{"formula": "UNiSb", "sg": "P63/mmc", "xc": "PBEsol", "magnetic moment per atom [Bohr magnetons per atom]": 0.7}
{"formula": "Yb3Ag2HgGe3", "sg": "Imm2", "xc": "LAK", "remark": "doubtful: it includes the strain energy of another functional's geometry", "total-energy difference E − E(ordered Amm2) [meV atom⁻¹]": -0.157}
{"formula": "AsC2MgTa4", "sg": "P-6m2", "xc": "r2SCAN+SOC", "E_form [eV per atom]": -0.5}
{"formula": "AgCu2Rh", "sg": "Pmm2", "xc": "LDA", "average DOS within approximately ±0.2 eV of the Fermi level [states/eV per atom]": 0.721}
{"formula": "Al5LuNi2", "sg": "Immm", "xc": "PBEsol", "E_form [eV per atom]": -0.5}
{"formula": "Mg3Y3CuSi2", "sg": "P-62m", "xc": "PET-MAD-S 1.6 (machine-learned potential)", "remark": "without LO-TO splitting", "ω_max(Γ) [cm-1]": 301}
{"formula": "CaBiSe2Br", "sg": "C2/m", "case": "+1.5% biaxial strain in the (001) plane", "xc": "N12", "CBM effective mass [m₀]": 0.29}
{"formula": "FeMnNi5Pt", "sg": "Amm2", "case": "+1% [100] uniaxial strain", "xc": "PBEsol", "calculated band-gap energy [eV]": 0.0}
{"formula": "In4NAs2Sb", "sg": "R3m", "case": "-1% uniaxial strain along [0001]", "xc": "r²SCAN", "average transverse strain [%]": 0.293}
{"formula": "Al3GaLa4", "sg": "C2/m", "xc": "OFR2", "remark": "doubtful: it includes the strain energy of another functional's geometry", "E_form [eV per atom]": -0.5}
{"formula": "CoCu2Ni2", "sg": "I4mm", "xc": "PBEsol", "average volume per atom [Å3/atom]": 11}
{"formula": "φ-AgIn2", "sg": "I4/mcm", "case": "-1.5% uniaxial strain along [001]", "xc": "r²SCAN", "remark": "doubtful: the k-mesh, or the interpolation on it, may be too coarse", "E(ε) − E(0) [meV atom⁻¹]": 1.156, "σ_uniaxial (tensile > 0) [GPa]": -0.641}
{"formula": "Ag3C6CsK2", "sg": "C2/m", "xc": "MACE-MPA-0 (machine-learned potential)", "min. optical phonon freq. at Γ (imag. as negative) [cm-1]": 14.64}
{"formula": "B2Ti3Zr", "sg": "P-1", "case": "-1.5% isotropic strain within the (100) plane", "xc": "PBEsol", "average DOS within approximately ±0.4 eV of the Fermi level [states/eV per atom]": 0.753, "E(ε) − E(0) [meV atom⁻¹]": 6.447, "average in-plane stress (σ_xx + σ_yy)/2 (tensile > 0) [GPa]": -5.153}
{"formula": "MgSe2Zn", "sg": "I-42d", "xc": "MACE-MPA-0 (machine-learned potential)", "elastic stiffness coefficient c44 [GPa]": 30.58, "Poisson's ratio from the Hill-averaged bulk and shear moduli": 0.320, "polycrystalline longitudinal sound velocity [km s⁻¹]": 4.390, "polycrystalline transverse sound velocity [km s⁻¹]": 2.261, "θ_D^el [K]": 256.3}
{"formula": "CsBaHgBi", "sg": "F-43m", "xc": "optB88-vdW", "CBM effective mass [m₀]": 0.17}
{"formula": "CoGe2Ni", "sg": "P21/m", "xc": "HSE06", "E_form [eV per atom]": 0.0}
{"formula": "C15 uranium dialuminide", "xc": "PBEsol", "average volume per atom [Å3/atom]": 18}
{"formula": "Ge3S2Te4", "sg": "P3m1", "case": "+1% (0001) biaxial strain, out-of-plane dimension fixed", "xc": "HSE06", "average DOS within approximately ±0.2 eV of the Fermi level [states/eV per atom]": 0.466}
{"formula": "Br3In2Na", "sg": "Immm", "xc": "SevenNet-0 (machine-learned potential)", "remark": "without LO-TO splitting", "ω_max(Γ) [cm-1]": 143}
{"formula": "Pb4ScTiZr4", "sg": "P4/m", "xc": "PET-OMat-S (machine-learned potential)", "average volume per atom [Å3/atom]": 24}
{"formula": "Mg2S3Ta", "sg": "P-3m1", "xc": "RPA@r2SCAN", "E_form [eV per atom]": -1.3}
{"formula": "GaMo4Se4Te4", "sg": "F-43m", "case": "-0.75% isotropic strain within the (001) plane", "xc": "PBEsol", "remark": "doubtful: the smearing may have much effect on the result", "spin polarisation of the electronic states near the Fermi level [%]": -5.24, "maximum local spin moment [μB]": 0.134}
{"formula": "OScSi", "sg": "R-3m", "xc": "HSE06", "CBM effective mass [m₀]": 0.81}
{"formula": "Ca2P4SiSn", "sg": "I-4", "xc": "HSE06", "average volume per atom [Å3/atom]": 24}
{"formula": "AsBr5Sr4", "sg": "C2/m", "xc": "PBEsol", "remark": "without LO-TO splitting", "ω_max(Γ) [cm-1]": 163}
{"formula": "RuSi4Zr4", "sg": "C2/m", "xc": "HSE06", "calculated band-gap energy [eV]": 0.0}
{"formula": "pseudobrookite-type O5Sc2Ti", "case": "+0.8% isotropic strain within the (001) plane", "xc": "PBEsol", "average volume per atom [Å3/atom]": 13}
{"formula": "BaBi4CaHg2", "sg": "Imma", "xc": "PBEsol", "density ρ [g cm⁻³]": 9.975, "average nearest-neighbor distance ⟨d_NN⟩ [Å]": 3.200, "cell parameter a [Å]": 6.875, "unit cell dimension b [Å]": 6.885, "length of lattice vector c [Å]": 19.90, "average nearest-neighbor distance at the 12-coordinate Hg site [Å]": 3.334}
{"formula": "Cd2CoNPt", "sg": "P4/mmm", "xc": "PBEsol+DMFT", "largest paramagnetic-state d-shell local moment at long times [μB]": 1.141, "max. d-shell μ_inst [μB]": 1.741, "quasiparticle mass enhancement factor m*/m_b": 2.938}
{"formula": "Zr2NbSi2", "sg": "P4/mbm", "xc": "r²SCAN", "cell parameter a [Å]": 6.881, "length of lattice vector c [Å]": 3.747, "density ρ [g cm⁻³]": 6.206, "average nearest-neighbor distance ⟨d_NN⟩ [Å]": 2.593, "minimum distance from Zr to its nearest neighbors [Å]": 2.702, "longest Zr bond length in the first coordination shell [Å]": 2.810}
{"formula": "Ga4AsBi3", "sg": "P-43m", "xc": "TASK", "optical reflectivity at a wavelength of 589 nm [%]": 37.97, "real part of the complex refractive index at 589 nm": 3.426, "optical constant k at λ = 589 nm": 1.583, "real part of the complex refractive index at 193 nm": 1.208, "optical constant k at λ = 193 nm": 2.283}